Simulation summary

tetragonal strontium silver sulfide (SrAg2S2) [I41/amd] (+1% uniaxial strain along [110]) was studied in PET-OMat-S (machine-learned potential), where its lowest optical phonon frequency at Γ (imaginary shown as negative) equals 24.24 cm^-1.